Calculated properties

ZnGeN2 (R3m) by DFT (LDA) => lattice constant a 3.157 Å, lattice constant c 15.60 Å, density 6.142 g/cm³, mean distance to the nearest neighbour 1.859 Å
Pb4SSe2Te (Pmm2), biaxially strained by -1.5% in the (001) plane by rev-vdW-DF2 => lattice constant a 4.330 Å, lattice constant b 12.48 Å, lattice constant c 4.360 Å, density 8.078 g/cm³, mean distance to the nearest neighbour 2.988 Å, shortest distance from Pb to its first shell of neighbours 2.893 Å
PbTi2SnO6 (P4/mmm), at p = 4.5 GPa by DFT-PBEsol => lattice constant a 3.881 Å, lattice constant c 7.761 Å, density 7.352 g/cm³, mean distance to the nearest neighbour 2.098 Å, shortest distance from Pb to its first shell of neighbours 2.744 Å, longest distance from Pb to its first shell of neighbours 2.757 Å
Ag3Au5 (I4/mmm), biaxially strained by +2% in the (110) plane by DFT-PBEsol => lattice constant a 5.698 Å, lattice constant c 8.362 Å, density 16.03 g/cm³, mean distance to the nearest neighbour 2.849 Å, shortest distance from Au to its first shell of neighbours 2.849 Å, longest distance from Au to its first shell of neighbours 2.939 Å
Ti3Hf2C2N3 (R3m), biaxially strained by -2.4% in the (0001) plane by DFT-PBE => lattice constant a 3.058 Å, lattice constant c 38.57 Å, density 9.035 g/cm³, mean distance to the nearest neighbour 2.162 Å, shortest distance from Ti to its first shell of neighbours 2.127 Å, longest distance from Ti to its first shell of neighbours 2.180 Å
ordered Mg0.5Zn0.5O (Cm), ε_[100] = -2%, uniaxial by DFT-PBEsol => lattice constant a 11.48 Å, lattice constant b 3.294 Å, lattice constant c 5.618 Å, density 4.293 g/cm³, mean distance to the nearest neighbour 1.965 Å, shortest distance from O to its first shell of neighbours 1.959 Å
TiHfCN (Cm), -0.75% uniaxial strain along [010] by DFT-PBEsol => lattice constant a 13.69 Å, lattice constant b 3.092 Å, lattice constant c 6.237 Å, density 9.784 g/cm³, mean distance to the nearest neighbour 2.164 Å, shortest distance from Ti to its first shell of neighbours 2.121 Å
PbSi5 (C2/m), biaxially strained by +2% in the (010) plane by DFT-PBEsol => lattice constant a 17.89 Å, lattice constant b 3.937 Å, lattice constant c 8.162 Å, density 4.124 g/cm³, mean distance to the nearest neighbour 2.409 Å, shortest distance from Pb to its first shell of neighbours 2.632 Å